PBEsol run on ordered Rb0.5K0.5CuF3 (I422), P = 4 GPa finished: volume = 12.5 Å³/atom